[SevenNet-l3i5 (machine-learned potential)] RuTiAl [I4mm]: elastic tensor component C44 = 32.00 GPa, polycrystalline Poisson's ratio ν (Hill average) = 0.431, polycrystalline longitudinal elastic wave velocity v_l = 5.305 km s⁻¹, transverse wave speed c_T in a polycrystalline solid = 1.851 km s⁻¹, Debye temperature derived from elastic moduli = 255.4 K